Relaxed structures from a DFT study of gaseous W(CO)4(NCMe); name: (acetonitrile)tetracarbonyltungsten

They can include metastable forms and fragments. An ion may have rearranged or come apart. Learned potentials proposed many of the starting structures.

The neutral form of W(CO)4(NCMe) (6 C, 3 H, 1 N, 4 O and 1 W atoms, singlet), relaxed in ωB97X-D3(BJ):
15
pbc="F F F"
W 0.405 0.458 -0.481
C 0.993 2.448 -0.847
O 1.339 3.501 -1.093
C -0.074 0.435 -2.417
O -0.45 0.44 -3.504
C 0.13 -1.551 -0.584
O -0.019 -2.684 -0.649
C 2.329 0.022 -0.766
O 3.449 -0.232 -0.823
C -1.542 -0.878 2.04
C -0.815 0.134 1.228
N -0.584 1.336 1.191
H -2.29 -1.384 1.413
H -0.835 -1.643 2.394
H -2.037 -0.402 2.899

The cation of W(CO)4(NCMe) (6 C, 3 H, 1 N, 4 O and 1 W atoms, charge +1, doublet), relaxed in ωB97X-D3(BJ):
15
pbc="F F F"
W -0.455 0.832 -0.873
C -1.837 -0.584 -1.494
O -2.58 -1.355 -1.869
C -1.322 2.228 -2.105
O -1.812 3.006 -2.771
C 0.742 0.322 -2.383
O 1.433 0.016 -3.236
C 0.926 2.239 -0.225
O 1.692 3.01 0.099
C 0.648 -1.903 2.866
C 0.307 -1.07 1.722
N 0.046 -0.414 0.817
H 1.678 -2.269 2.746
H 0.58 -1.303 3.785
H -0.045 -2.756 2.924

The anion of W(CO)4(NCMe) (6 C, 3 H, 1 N, 4 O and 1 W atoms, charge -1, doublet), relaxed in ωB97X-D3(BJ):
15
pbc="F F F"
W -0.792 -0.047 -0.712
C -0.62 1.921 -1.234
O -0.519 3.016 -1.601
C -1.276 -0.441 -2.607
O -1.529 -0.682 -3.723
C -1.192 -2.002 -0.272
O -1.412 -3.125 -0.09
C 1.101 -0.392 -0.999
O 2.246 -0.586 -1.124
C 1.108 0.363 2.241
C -0.097 0.348 1.368
N -1.292 0.543 1.403
H 1.562 -0.639 2.257
H 1.858 1.051 1.823
H 0.854 0.671 3.27

The anion of W(CO)3(NCMe) (5 C, 3 H, 1 N, 3 O and 1 W atoms, charge -1, doublet), relaxed in ωB97X-D3(BJ):
13
pbc="F F F"
W -0.148 0.697 0.241
C -1.886 1.606 0.064
O -2.957 2.077 -0.006
C -0.059 1.447 2.068
O -0.004 1.882 3.144
C 0.786 2.325 -0.353
O 1.416 3.255 -0.686
C 0.488 -2.486 -1.127
C 0.306 -1.278 -0.247
N 0.477 -1.172 0.998
H -0.468 -2.733 -1.617
H 1.21 -2.26 -1.928
H 0.839 -3.36 -0.551
